- α-cristobalite SiO2(101) with 4.9 single silanols per nm², band of the bend of OH bonded to Si (the highest in wavenumber of 4 such; one mode per cell) at the reacting site after the step O-Ru(C5H5)* + HCOOH → O-Ru(O2CH)* + CpH (earlier: RuCp2 binds at O-H and loses Cp as CpH), 1.6 nm² cell: rev-vdW-DF2 (remark: such values missed their lab check in r2SCAN+rVV10; the product may have lower forms) harmonic vibrational frequency 1039 cm-1